DFT results

[PBE] orthorhombic FeMo (space group Cmmm): density of states within about 0.4 eV of the Fermi energy = 0.833 states/eV per atom, largest on-site spin moment = 2.096 μB
[PBE] Ta5TiC6 (space group C2/m), +1.2% biaxial strain in the (001) plane: density of states within about 0.4 eV of the Fermi energy = 0.310 states/eV per atom
[PBE] monoclinic TaNb2VO8 (space group P2/m), (100) in-plane biaxial strain of -0.5% (remark: doubtful): density of states within about 0.4 eV of the Fermi energy = 0.455 states/eV per atom, largest on-site spin moment = 1.547 μB, energy difference ΔE with respect to the unstrained lattice = 0.487 meV/atom, average in-plane normal stress (+ tensile, − compressive) = -1.166 GPa
[LDA] hexagonal Cu9LaMg2 (space group P63/mmc): density of states within about 0.4 eV of the Fermi energy = 0.419 states/eV per atom
[r2SCAN] monoclinic SnSi5C4Ge2 (space group Cm), (010) in-plane biaxial strain of +0.75%: density of states within about 0.4 eV of the Fermi energy = 0.083 states/eV per atom, energy difference ΔE with respect to the unstrained lattice = 1.676 meV/atom, average in-plane normal stress (+ tensile, − compressive) = 2.424 GPa
[PBE+D3] orthorhombic In4B4As3Sb5 (space group Pmm2): density of states within about 0.4 eV of the Fermi energy = 0.196 states/eV per atom
[PBEsol] orthorhombic Cr4FeMgO8 (space group Imm2) (remark: doubtful): density of states within about 0.4 eV of the Fermi energy = 0.238 states/eV per atom, spin polarization P close to the Fermi level = -97.26 %
[PBE] monoclinic Ti2ZrHf3N6 (space group Pm), (001) in-plane biaxial strain of +1.5%: density of states within about 0.4 eV of the Fermi energy = 0.375 states/eV per atom, energy difference ΔE with respect to the unstrained lattice = 6.764 meV/atom, average in-plane normal stress (+ tensile, − compressive) = 6.445 GPa